Simulation summary

compound, symmetry, case, method, average DOS within approximately ±0.2 eV of the Fermi level [states/eV per atom]
LuGaSn, Imma, 4.5 GPa, DFT (PBE), 0.437